Calculated properties

formula  symmetry  case  functional  result  measured
α-PbF₂  -  -  HSE06  calculated band gap 5.60 eV  PbF2 (phase not stated): band gap = 5.8 eV (300 K)
B2 RuHf  -  biaxially strained by -1% in the (110) plane  PBEsol  density of states within about 0.2 eV of the Fermi level 0.219 states/eV per atom; energy relative to the unstrained cell 3.854 meV/atom; mean in-plane stress, positive in tension -3.741 GPa  -
Mo₄ZrHfN₆  #149  -  PBEsol  calculated band gap 0.00 eV  -
Ti₄CN₃  #12  biaxially strained by +2% in the (010) plane  GFN1-xTB (tight binding)  volume 9.6 Å³/atom  -